[linear response in PBEsol] NaAgIn4Bi in P4/mmm: electron-phonon coupling parameter λel-ph = 1.04
[linear response in r2SCAN] H₃PdSc in Cmcm: electron-phonon coupling parameter λel-ph = 0.75
[linear response in PBEsol] HSnTh in Cmcm: electron-phonon coupling parameter λel-ph = 0.59
[linear response in PBEsol] CuGaPt₂ in P4/mmm: electron-phonon coupling parameter λel-ph = 0.16
[linear response in PBEsol] HgTh in P4/mmm: electron-phonon coupling parameter λel-ph = 0.45
[linear response in PBEsol] TeY in P4/nmm: electron-phonon coupling parameter λel-ph = 0.45
[linear response in PBEsol] LaReSi₂ in Cmcm: electron-phonon coupling parameter λel-ph = 0.45
[linear response in PBEsol] HfMoTa in Imma: electron-phonon coupling parameter λel-ph = 0.43
[linear response in PBEsol] Li₂PPd in F-43m: electron-phonon coupling parameter λel-ph = 0.76
[linear response in PBEsol] La3Lu in Pm-3m: electron-phonon coupling parameter λel-ph = 0.95
[linear response in PBEsol] InPb in R-3m: electron-phonon coupling parameter λel-ph = 1.10
[linear response in PBEsol] Ag₄HgPt₄ in I4/mmm: electron-phonon coupling parameter λel-ph = 0.13